First-principles data

Within Boltzmann equation in PET-OMat, on a structure that the potential relaxed and DFT didn't, magnesium oxide (space group #225) (temperature: 300) is found to have a relative coherence contribution to the lattice thermal conductivity at 300 K (BTE, machine-learned potential) of 1.00 %, a fraction of the scattering of heat-carrying phonons arising from four-phonon (4ph) processes at 300 K in a Boltzmann transport calculation with a machine learning interatomic potential (MLIP) of 12.0 %, a κ-weighted median phonon MFP (MLIP, BTE, 300 K) of 34.3 nm, a MLIP lattice thermal conductivity in the a direction at 300 K from the phonon BTE of 44.90 W/m·K, a b-axis lattice thermal conductivity at 300 K (machine-learned interatomic potential, phonon BTE) of 44.90 W/m·K and a lattice contribution to the c-axis thermal conductivity at 300 K from Boltzmann transport theory with a machine learning potential (MLP) of 44.90 W/m·K. As measured, it has a thermal conductivity of 36 W/(m K) (approximate value) and a thermal conductivity of 37.7 W/(m K) (cubic, 311 K).

Fe$_{3}$NiPbSb$_{12}$ (space group #148) (ISPIN = 1) was studied in r2SCAN, where its crystal density equals 8.18 g cm⁻³, its E$_{coh}$ equals 3.03 eV/atom and its DOS(E$_{F}$) equals 0.015 per eV per atom.

K$_{2}$AuBi (space group #63) was studied in r²SCAN+rVV10, where its bulk modulus equals 19 GPa.

RbNaAu4 (space group F-43m) was studied in r2SCAN, where its minimum plasma frequency over polarization directions equals 4.99 eV, its ω$_{p}$,mid/ω$_{p}$,max (principal values) equals 1, its solar-weighted absorptance of a planar surface equals 36 %, its visible light transmittance of a film 10 nm thick equals 63 %, its −ε′/ε″ (633 nm) equals 2.06 and its reflectance R at λ = 633 nm equals 78 %.

KNiO$_{2}$ (space group #164) was studied in r²SCAN+U, where its V/N equals 16.1 Å^3/atom.

Within r²SCAN+rVV10, the (100) surface of AcMgSb2 (space group Pbcm) is found to have a surface formation energy of 0.89 J m-2.

Within r2SCAN, Tl$_{6}$UO$_{12}$ (space group #148) (temperature: 300) is found to have a lattice thermal conductivity along the most conductive direction at 300 K (BTE, r2SCAN) of 2.77 W/m·K, an isotopically pure average lattice thermal conductivity at 300 K (r2SCAN, BTE) of 2.40 W/m·K, a 4ph scattering rate Γ$_{4ph}$ normalised by the total rate for heat-carrying modes at 300 K (BTE with r2SCAN force constants) of 10.0 %, a phonon mean free path at which the normalized cumulative κ$_{L}$ reaches 0.5 (BTE with r2SCAN, T = 300 K) of 23.0 nm, a phononic thermal conductivity κ$_{ph}$ parallel to the crystallographic a axis at 300 K from the BTE at the r2SCAN level of 2.21 W/m·K and a κ$_{lat}$,b (300 K, BTE, r2SCAN) of 2.21 W/m·K.

monoclinic Ag2HgSnTe2Se2 (space group C2, no. 5) was studied in r²SCAN+rVV10, where its V/N equals 30.2 Å^3/atom.

Zr$_{2}$H$_{3}$S$_{2}$ (space group #166) was studied in r2SCAN, where its magnetic moment equals 0.00 μ_B/atom.

Within r2SCAN, CdZnTeBr$_{2}$ (space group #44) is found to have a bulk modulus of 13 GPa.

Ti$_{2}$VWC$_{4}$ (space group #10) was studied in anisotropic Eliashberg theory in r²SCAN, where its r2SCAN superconducting critical temperature from the anisotropic Eliashberg equations equals 8.5 K.

MgZn2Ti2Nb2O12 (space group R-3) was studied in HSE06, where its magnetic moment equals 0.00 μ_B/atom.

Within r2SCAN, CaNi$_{2}$Si$_{2}$ (space group #139) is found to have an E$_{f}$ of -0.65 eV/atom.

Within r²SCAN+U with the gap of HSE06, with independent particles, WMoO$_{6}$ (space group #2) (gap: HSE06, wavelength: 248, period: 100, width: 27, height: 150) is found to have a film n at 248 nm of 2.81 and a thin-film extinction coefficient (k) at λ = 248 nm of 1.56.

BeSnSiO$_{5}$ (space group #11) was studied in HSE06, where its computed energy band gap equals 4.89 eV.

SmNiB$_{3}$C (space group #121) was studied in r2SCAN (remark: 4f moments left out), where its magnetic moment equals 0.00 μ_B/atom.